compound  space group  case  theory  remark  result
tetragonal AgPt₅Si  #123  -  DFT-r2SCAN  -  rms vibrational amplitude of platinum along a single axis at T = 0 K 0.031 Å; rms vibrational amplitude of silver along a single axis at T = 0 K 0.035 Å; rms vibrational amplitude of silicon along a single axis at T = 0 K 0.046 Å
monoclinic CoO₆TeZn₂  #15  -  r2SCAN+U  -  Zn phonon band center 189 cm^-1; Co phonon band center 209 cm^-1; Te phonon band center 257 cm^-1; O phonon band center 465 cm^-1
scheelite strontium tungsten oxide  #88  electrons in the conduction band  r2SCAN with spin–orbit coupling  -  Seebeck coefficient at 300 K and a carrier concentration of 1e+18 cm⁻³ -672 μV K⁻¹; Seebeck coefficient at 300 K and a carrier concentration of 1e+19 cm⁻³ -474 μV K⁻¹; Seebeck coefficient at 300 K and a carrier concentration of 1e+20 cm⁻³ -281 μV K⁻¹; Seebeck coefficient at 300 K and a carrier concentration of 1e+21 cm⁻³ -124 μV K⁻¹
monoclinic YPO₄·2H₂O  #15  hole carriers  r2SCAN with spin–orbit coupling  The holes are so heavy that they may hop rather than move in bands, which the calculation assumes  Seebeck coefficient at 300 K and a carrier concentration of 1e+18 cm⁻³ 789 μV K⁻¹; Seebeck coefficient at 300 K and a carrier concentration of 1e+19 cm⁻³ 590 μV K⁻¹; Seebeck coefficient at 300 K and a carrier concentration of 1e+20 cm⁻³ 393 μV K⁻¹; Seebeck coefficient at 300 K and a carrier concentration of 1e+21 cm⁻³ 202 μV K⁻¹
monoclinic silver vanadium trioxide  #11  -  DFT-r2SCAN  -  high-frequency edge of the phonon DOS 915 cm^-1; maximum ωLO(Γ) 911 cm^-1; average phonon frequency 343 cm^-1; Debye temperature ΘD based on the mean phonon frequency ⟨ω⟩ 659 K; largest gap in the phonon spectrum 52 cm^-1; zero-point energy correction 63.8 meV per atom
monoclinic AlAuTe  #12  electrons in the conduction band  r2SCAN with spin–orbit coupling  The undoped crystal's own electrons and holes change the coefficient by 10 μV/K or more up to 10²¹ per cm³ at 300 K, up to 10²¹ at 600 K and up to 10²¹ at 900 K, and the second set's often at heavier doping and lower temperature too. Those values hang on the overlap, and on giving electrons and holes the same relaxation time. r2SCAN can close a real gap. HSE06 gives these bands no gap  Seebeck coefficient at 900 K and a carrier concentration of 1e+18 cm⁻³ -13 μV K⁻¹; Seebeck coefficient at 900 K and a carrier concentration of 1e+19 cm⁻³ -14 μV K⁻¹; Seebeck coefficient at 900 K and a carrier concentration of 1e+20 cm⁻³ -24 μV K⁻¹; Seebeck coefficient at 900 K and a carrier concentration of 1e+21 cm⁻³ -65 μV K⁻¹
C15 Al₂Ho  -  -  DFT-r2SCAN  -  ħω_ph at 50% of cumulative ρ(77 K) 14 meV
tetragonal ordered Mg₀.₂₅Zn₀.₇₅Se  #121  -  DFT-r2SCAN  -  Raman shift of the strongest line 98 cm^-1; percent of the area under the Raman spectrum due to the strongest band 41; scattering efficiency of the strongest Raman-active phonon 35 ×10⁻⁹ per cm per sr; total Raman scattering efficiency S 85 ×10⁻⁹ per cm per sr; Tr(ε∞)/3 5.76
orthorhombic CaO₅Ti₂  #55  hole carriers  r2SCAN with spin–orbit coupling  -  Seebeck coefficient at 900 K and a carrier concentration of 1e+18 cm⁻³ 850 μV K⁻¹; Seebeck coefficient at 900 K and a carrier concentration of 1e+19 cm⁻³ 652 μV K⁻¹; Seebeck coefficient at 900 K and a carrier concentration of 1e+20 cm⁻³ 454 μV K⁻¹; Seebeck coefficient at 900 K and a carrier concentration of 1e+21 cm⁻³ 254 μV K⁻¹
BaLa2F8  C2/m  -  DFT-r2SCAN  -  rms vibrational amplitude of barium along a single axis at T = 298 K 0.108 Å; rms vibrational amplitude of lanthanum along a single axis at T = 298 K 0.088 Å; rms vibrational amplitude of fluorine along a single axis at T = 298 K 0.139 Å
MnInO3  P63cm  at 300 K  r2SCAN+U  -  50% quantile of the κL-weighted phonon frequency distribution 59 cm^-1; 90% quantile of the κL-weighted phonon frequency distribution 176 cm^-1
Na3BO3  P21/c  -  DFT-r2SCAN  without LO-TO splitting  highest phonon wavenumber at q = 0 (without LO–TO splitting) 1283 cm^-1